Calculated properties

| compound | space group | theory | isotropic shear modulus μ (Hill approximation) [GPa] | Hill-averaged Young's modulus [GPa] | stiffness matrix element C11 [GPa] | stiffness matrix element C12 [GPa] | stiffness matrix element C13 [GPa] | stiffness matrix element C33 [GPa] |
|---|---|---|---|---|---|---|---|---|
| TlCdCrCl$_6$ | P312, No. 149 | SevenNet-0 (machine-learned potential) | 6.58 | 17.76 | 35.51 | 19.43 | 13.88 | 20.69 |
| Pt$_8$Ni | I4/mmm, No. 139 | EAM (force field) | 71.34 | 197.3 | 383.9 | 208.2 | 247.5 | 351.2 |